Calculated properties

Compound	System	Method	Remark	Result
gaseous BHEt	name: ethylhydridoboron	ωB97M-V//ωB97X-D3(BJ)	not checked against measurements	vertical ionization energy 7.74 eV
gaseous AlMe(acac)	name: (acetylacetonato)(methyl)aluminium	B2GP-PLYP-D3(BJ)//ωB97X-D3(BJ)	not checked against measurements	vertical ionization energy 6.05 eV; adiabatic ionization energy 4.84 eV; vertical electron affinity 0.28 eV
gaseous Hf(iPr)(OMe)3	name: isopropyltrimethoxohafnium	PBE0-D3(BJ)//ωB97X-D3(BJ)	not checked against measurements	vertical ionization energy 7.96 eV; adiabatic ionization energy 7.15 eV
gaseous Sn(CH2Ph)Cl3	name: (benzyl)trichlorotin	r2SCAN-D4//ωB97X-D3(BJ)	not checked against measurements	vertical ionization energy 8.72 eV; adiabatic ionization energy 8.40 eV; vertical electron affinity 0.68 eV; adiabatic electron affinity 2.06 eV; anion vertical detachment energy 3.31 eV
gaseous TaF5(NHMe2)	name: (dimethylamine)pentafluorotantalum	ωB97M-V//ωB97X-D3(BJ)	not checked against measurements	vertical ionization energy 11.84 eV; adiabatic ionization energy (the cation is in loosely held pieces) 9.27 eV; adiabatic electron affinity 0.48 eV; anion vertical detachment energy 1.24 eV
gaseous MoCl(PMe3)2	name: chlorobis(trimethylphosphine)molybdenum	B2GP-PLYP-D3(BJ)//ωB97X-D3(BJ)	not checked against measurements	vertical ionization energy 5.58 eV; adiabatic ionization energy 5.23 eV; vertical electron affinity 0.45 eV; adiabatic electron affinity 0.74 eV; anion vertical detachment energy 1.01 eV
gaseous BMe2	name: dimethylboron	r2SCAN-D4//ωB97X-D3(BJ)	not checked against measurements	vertical ionization energy 7.39 eV; adiabatic electron affinity -0.15 eV; anion vertical detachment energy 0.08 eV
gaseous GeCl3I	name: trichloroiodogermane	r2SCAN-D4//ωB97X-D3(BJ)	this method's mean absolute error is over its lab check's limit	vertical ionization energy 10.03 eV
gaseous BaH2	name: barium dihydride	r2SCAN-D4//ωB97X-D3(BJ)	not checked against measurements	vertical ionization energy 7.04 eV; adiabatic ionization energy (the cation is rearranged) 5.27 eV; vertical electron affinity 0.58 eV; adiabatic electron affinity 0.64 eV; anion vertical detachment energy 0.68 eV
gaseous GeH3(NH2)	name: aminogermane	r2SCAN-D4//ωB97X-D3(BJ)	not checked against measurements	vertical ionization energy 9.51 eV; adiabatic ionization energy 8.88 eV
gaseous Se(OMe)	name: methoxoselenium	ωB97M-V//ωB97X-D3(BJ)	not checked against measurements	vertical ionization energy 8.92 eV; adiabatic ionization energy 8.74 eV; vertical electron affinity 1.59 eV; adiabatic electron affinity 1.81 eV; anion vertical detachment energy 1.94 eV
gaseous SiFClBr	name: bromochlorofluorosilyl radical	CCSD(T)//ωB97X-D3(BJ)	not checked against measurements	vertical ionization energy 9.29 eV; vertical electron affinity 1.92 eV; adiabatic electron affinity 2.89 eV; anion vertical detachment energy 3.73 eV